Calculated properties

- bare a-Al2O3, reaction Al(acnac)2* + Hacnac(g) → Al(acnac)3* + H* (on O) (acnac = 4-iminopent-2-en-2-olate) at a top Al atom (originally bonded to 3 O), 1.11 nm² cell: ωB97M-V//r²SCAN+rVV10 (remark: not checked against measurements; a state may be metastable; crowded by its periodic images; one patch of a glass that a learned potential made) reaction energy for uptake of the ligand -1.30 eV
- α-AlF3(01-12) with one extra AlF3 formula unit, reaction Al* + F* + H(Me2amd)(g) → Al(Me2amd)* + HF(g) (Me2amd = N,N'-dimethylacetamidinate) at the added Al atom (originally bonded to 5 F), 1.92 nm² cell: ωB97M-V//r²SCAN+rVV10 (remark: not checked against measurements; a state may be metastable) reaction energy for uptake of the ligand -0.06 eV
- non-crystalline HfO2 with 6.7 F atoms per square nanometre, reaction Hf(C2H5)* + F* + Zn(C2H5)2(g) → Hf(C2H5)2* + ZnF(C2H5)(g) at a top Hf atom (originally bonded to 5 F and 1 O), 1.19 nm² cell: r²SCAN+rVV10 (remark: not checked against measurements; a state may be metastable; one patch of a glass that a learned potential made; the surface is metastable, as it has a lower form) reaction energy for uptake of the ligand 1.39 eV
- HfF4(100) slab with one more HfF4 unit, reaction HfCl3* + F* + SiCl4(g) → HfCl4* + SiFCl3(g) at the added Hf atom (originally bonded to 6 F), 1.52 nm² cell: r²SCAN+rVV10 (remark: not checked against measurements; a state may be metastable) reaction energy for uptake of the ligand -0.12 eV